First-principles data

With r2SCAN, we obtain for the Vac<sub>Sn</sub> defect in rutile tin dioxide (μ<sub>tot</sub>(q = -2) = 2 μB, μ<sub>tot</sub>(q = -3) = 1 μB) (remark: one charge is never the lowest (negative U)) an offset ΔQ of the potential energy curve minima for charge states -2 and -3 of 2.74 amu^½ Å and a maximum displacement of any atom between the q = -2 and q = -3 geometries of 0.20 angstrom.

Calculations on the Vac<sub>In</sub>–Al<sub>Zn</sub> complex in IGZO (space group No. 10) (ordered cation arrangement, at the In site with 6 O nearest neighbours, mean distance 2.19 Å, net magnetization 2 μB in charge state 0 and 1 μB in charge state -1) with HISS (remark: one charge is never the lowest (negative U); the same atoms are lower as another defect; the spin is unsure) yield an offset ΔQ of the potential energy curve minima for charge states 0 and -1 of 3.66 amu^½ Å and a maximum displacement of any atom between the q = 0 and q = -1 geometries of 0.23 angstrom.

Calculations on P on Si's site next to a vacancy of Si in zinc-blende SiGe (space group F-43m) (an ordered alloy, net spin 2 μB at charge -1 and 1 μB at charge -2) with r2SCAN (remark: the same atoms are lower as another defect; the spin is unsure) yield an offset ΔQ of the potential energy curve minima for charge states -1 and -2 of 2.87 amu^½ Å and a maximum displacement of any atom between the q = -1 and q = -2 geometries of 0.16 angstrom.

Calculations on the F<sub>i</sub> defect in bixbyite indium(III) oxide (μ<sub>tot</sub>(q = +1) = 2 μB, μ<sub>tot</sub>(q = 0) = 1 μB) with DD-r2SCAN (remark: the same atoms are lower as another defect) yield an offset ΔQ of the potential energy curve minima for charge states +1 and 0 of 3.22 amu^½ Å and a maximum displacement of any atom between the q = +1 and q = 0 geometries of 0.19 angstrom.

Calculations on the N<sub>i</sub>–Ge<sub>Si</sub> complex in silicon (overall spin moment 1 μB when the defect charge is 0, 0 μB when it is -1, metastable arrangement when it is -1) with HISS yield an offset ΔQ of the potential energy curve minima for charge states 0 and -1 of 2.60 amu^½ Å and a maximum displacement of any atom between the q = 0 and q = -1 geometries of 0.31 angstrom.

Calculations on the Si<sub>Hf</sub>–C<sub>O</sub> complex in monoclinic hafnia (space group No. 14) (O sublattice position coordinated by 4 Hf atoms, mean separation 2.20 Å, total spin magnetization 0 μB (charge state +2), 1 μB (charge state +1), metastable state of the +2 defect) with HSE06 (remark: it has rearranged away from the named sites; one charge is never the lowest (negative U)) yield an offset ΔQ of the potential energy curve minima for charge states +2 and +1 of 2.85 amu^½ Å and a maximum displacement of any atom between the q = +2 and q = +1 geometries of 0.15 angstrom.

Calculations on the C<sub>O</sub> defect in monoclinic zirconium dioxide (space group No. 14) (O sublattice position coordinated by 4 Zr atoms, mean separation 2.21 Å, total spin magnetization 1 μB (charge state +1), 0 μB (charge state 0), metastable state of the +1 defect) with HISS (remark: one charge is never the lowest (negative U)) yield an offset ΔQ of the potential energy curve minima for charge states +1 and 0 of 2.53 amu^½ Å and a maximum displacement of any atom between the q = +1 and q = 0 geometries of 0.26 angstrom.

With HSE06, we obtain for the Vac<sub>N</sub>–Fe<sub>Ga</sub> complex in gallium nitride (overall spin moment 5 μB when the defect charge is +3, 4 μB when it is +2, metastable arrangement when it is +3) (remark: one charge would lose its carrier to a band) an offset ΔQ of the potential energy curve minima for charge states +3 and +2 of 1.82 amu^½ Å and a maximum displacement of any atom between the q = +3 and q = +2 geometries of 0.11 angstrom.